First-principles data

crystal	symmetry	functional	result
Ca2CsBr5	Immm	r2SCAN+rVV10	theoretical least direct gap 4.50 eV
ReO2Cl3	Pnnm	HSE06	theoretical least direct gap 3.11 eV; theoretical band gap with spin-orbit coupling 3.04 eV; theoretical least direct gap with spin-orbit coupling 3.05 eV
C9H13AgBr2N4S	P-1	HSE06	theoretical least direct gap 4.17 eV; theoretical band gap with spin-orbit coupling 4.13 eV
C30H34O2	P-1	HSE06	theoretical least direct gap 4.07 eV; theoretical band gap with spin-orbit coupling 4.01 eV
arsenopyrite-type iridium dinitride	-	GW (G0W0@r2SCAN)	theoretical least direct gap 1.45 eV; quasiparticle weight at valence top 0.77; quasiparticle weight at conduction bottom 0.76; theoretical band gap with spin-orbit coupling 0.87 eV; theoretical least direct gap with spin-orbit coupling 1.43 eV
K2Li12Te7	P-3	r2SCAN	theoretical least direct gap 2.94 eV; theoretical band gap with spin-orbit coupling 2.68 eV
ReHg2O5	P-1	HSE06	theoretical least direct gap 2.60 eV; theoretical band gap with spin-orbit coupling 2.40 eV; theoretical least direct gap with spin-orbit coupling 2.61 eV
CeLi2K2Se4	C2/m	HSE06	theoretical least direct gap 2.08 eV; theoretical band gap with spin-orbit coupling 1.72 eV; theoretical least direct gap with spin-orbit coupling 1.92 eV